DFT results

- Cd3 S2 Te1 (Cm), Cl_S defect (site 4 of 4), 1 out of 12: DFT-LDA computed largest eigenvalue gap in the neighborhood of the Fermi level 0.345 eV, computed energy gap between occupied and unoccupied states 0.000 eV
- Co3 Ni1 (Pmmn), (100)-oriented surface, 11.9 Å slab: optB88-vdW (remark: doubtful: it includes the strain energy of another functional's geometry) surface formation energy 2.62 J/m²
- Ca1 H1 P1 Zn1 (P6₃mc), (11-20)-oriented surface, 6.0 Å slab: r2SCAN+rVV10 computed E_gap 1.36 eV
- B4 Co3 Fe1 (Pm): DFT-LDA density of states within about 0.4 eV of the Fermi energy 0.710 states/eV per atom, spin polarization near the Fermi level -23.51 %, maximum spin magnetic moment on a single atom 0.824 μ_B
- Cu1 Hf1 In1 Se4 (Imma), Zn_Cu defect, 1 out of 4: HSE06 hybrid DFT computed largest eigenvalue gap in the neighborhood of the Fermi level 0.787 eV, computed energy gap between occupied and unoccupied states 0.000 eV
- Cu4 Sc3 Si4 (C2/m): OFR2 density of states within about 0.4 eV of the Fermi energy 0.254 states/eV per atom
- Cd4 Se5 Te1 Zn2 (P3m1), Zn_Cd[0] defect (site 3 of 4), 36-site supercell, all Δμ = 0 relative to the elemental phases: r2SCAN+D4 (remark: doubtful: it includes the strain energy of another functional's geometry) formation energy -0.24 eV
- Al8 Mo3 (C2/m), (100)-oriented surface, 9.0 Å slab: r2SCAN+SOC density of states within about 0.2 eV of the Fermi energy 0.521 states/eV per atom
- Au1 In1 Rh2 (P4/mmm), Ga_Au defect, 25% Ga doping: PBEsol+DMFT largest long-lived d-shell local moment in the paramagnetic state 0.119 μ_B, maximum short-time (τ = 0) d-shell moment 1.178 μ_B
- Au1 Ni1 Zn6 (P4/mmm), V_Zn[0] defect (next to 4 Ni and 8 Zn), 32-site supercell, all Δμ = 0 relative to the elemental phases: r2SCAN meta-GGA formation energy 0.51 eV
- Hf1 Pd2 Pt1 (I4/mmm): PET-OMat-S (machine-learned potential) elastic constant C44 96.20 GPa, Poisson's ratio (Voigt–Reuss–Hill average) 0.317, polycrystalline longitudinal elastic wave velocity v_l 4.399 km/s, polycrystalline transverse sound velocity 2.278 km/s, θ_D^el 299.4 K
- Cd4 S1 Se2 Te1 (Amm2), Teᵢ[0] defect, 32-site supercell, all Δμ = 0 relative to the elemental phases: r2SCAN+D4+SOC (remark: doubtful: it includes the strain energy of another functional's geometry) formation energy 1.58 eV
- As4 Au3 Ba2 Cu1 (C222), Ge_As defect (site 3 of 3), 1 out of 12: HSE06 hybrid DFT energy of substitution 0.58 eV
- Ag1 Cu1 (P4/nmm), (100)-oriented surface, 5.7 Å slab: r2SCAN+SOC electron work function 4.25 eV
- magnesium tungstate (C2/c), atomically thin sheet, 1-layer slab: r2SCAN+rVV10 computed E_gap 4.56 eV [measured: bulk MgWO4 (wolframite, P2/c): band gap = 4.06 eV (direct, optical absorption)]
- Sb3 Sn1 Te6, atomically thin sheet: vdW-DF-cx electron work function 4.79 eV
- Al8 Nb3 (C2/m): PET-OMAD-S (machine-learned potential) bulk modulus 121 GPa
- potassium dichloroiodate (P6₃/mmc), (11-20)-oriented surface, 10.0 Å slab: DFT (PBEsol) VBM depth below vacuum 5.96 eV
- O1 Po1 Th1 (P4/nmm): rVV10 V/N 25.6 A^3/atom
- copper metasilicate (Pmma), vanadium substituting for copper, 25% V doping: M05 (remark: not the ground state) computed energy gap between occupied and unoccupied states 0.000 eV, total spin moment m_s of the cell 4 μ_B, maximum spin magnetic moment on a single atom 1.818 μ_B
- Ba1 Ca1 P2 Zn1 (Cmc2₁): r2SCAN meta-GGA V/N 24.9 A^3/atom
- C1 S7 Zn8 (P3m1), middle dopant–dopant configuration: r2SCAN meta-GGA computed largest eigenvalue gap in the neighborhood of the Fermi level 2.531 eV, computed energy gap between occupied and unoccupied states 0.000 eV
- C1 Hf1 S1 Zr1 (R3m), (11-20)-oriented surface, 6.7 Å slab: r2SCAN+rVV10 density of states within about 0.2 eV of the Fermi energy 0.427 states/eV per atom
- Hf1 Pd2 Ti2 Zr1 (I4/mmm): PET-OMat-S (machine-learned potential) formation enthalpy -0.46 eV atom⁻¹